Calculated properties

GGA-PBE predicts that a (110)-oriented B2 FeCo surface (space group Pm-3m) (8.0 Å thick film) has an avg. NN distance r_NN of 2.418 angstrom, a film thickness (nucleus to nucleus) of 6.080 angstrom and a shortest interatomic contact of 2.369 angstrom.
rev-vdW-DF2 predicts that a neutral O interstitial in NbW2ReS8 (space group Pmm2) (24-atom cell, from the pure elements) has a formation energy E_f of 0.82 eV.
MACE-MPA-0 (machine-learned potential) gives rutile-type CaBr2 a formation energy per atom of -2.21 eV/atom. In the lab, CaBr2 (Pnnm) shows a formation enthalpy of -682.8 kJ/mol.
DFT-LDA gives Ta2Co (space group I4/mcm) (remark: doubtful: it includes the strain energy of another functional's geometry) a formation energy per atom of -0.29 eV/atom.